We ran HISS+SOC on tantalum niobium carbide (TaNb$_{2}$C$_{2}$) (Immm, #71) and found that its theoretical E$_{g}$ is 0.00 eV.
When Ti4Co2Al3Ga3 (I4/mmm) is calculated with DFT (LDA), the theoretical E$_{g}$ is 0.00 eV.
Experimentally, unstrained CaO (Fm-3m) has a band gap of 7.0 eV. When calcium oxide (CaO) (+0.8% uniaxial strain along [110]) is calculated with TPSSh, the theoretical E$_{g}$ is 4.67 eV.
We ran HSE06+D3(BJ) on ZrTiS4 (P-3m1) and found that its theoretical E$_{g}$ is 1.04 eV.
When Bi1 O6 Sb1 Sr2 (R$\bar{3}$, #148) is calculated with hybrid DFT (HSE06), the theoretical E$_{g}$ is 3.37 eV.
We ran vdW-DF3-opt1 on Cd3 Mg3 Se5 Te1 (P3m1, #156) and found that its theoretical E$_{g}$ is 0.38 eV.
We ran hybrid DFT (HSE06) on sodium thorium arsenide (Na$_{2}$ThAs$_{2}$) (P$\bar{3}$m1, #164) and found that its theoretical E$_{g}$ is 1.79 eV.
We ran DFT (LDA) on Mo7Ir (Pm-3) (on the lattice of Ta7Ir) and found that its theoretical E$_{g}$ is 0.00 eV.
We ran hybrid DFT (HSE06) on yttrium hafnium phosphide (YHfP$_{2}$) (C2/m, #12) and found that its theoretical E$_{g}$ is 0.00 eV.
When Sb2CrO2Se3 (I4/mmm) is calculated with hybrid DFT (HSE06), the theoretical E$_{g}$ is 0.00 eV.
We ran OFR2 on Si2N2O (Cmc21) and found that its theoretical E$_{g}$ is 4.99 eV.
We ran DFT (r2SCAN) on indium aluminum phosphide (InAl$_{4}$P$_{5}$) (R3m, #160) (at 3 GPa) and found that its theoretical E$_{g}$ is 1.32 eV.
We ran r2SCAN-L on cadmium mercury sulfide (CdHgS$_{2}$) (P$\bar{4}$m2, #115) and found that its theoretical E$_{g}$ is 0.41 eV.
When the V-W compound V$_{2}$W (I4/mmm, #139) (on the lattice of Nb2W) is calculated with DFT-PBEsol, the theoretical E$_{g}$ is 0.00 eV.
When LuZrPSe (R3m) (on the lattice of ScZrPSe) is calculated with hybrid DFT (HSE06), the theoretical E$_{g}$ is 0.00 eV.
When AlVO4 (P2/c) is calculated with DD-RSH-CAM, the theoretical E$_{g}$ is 3.68 eV.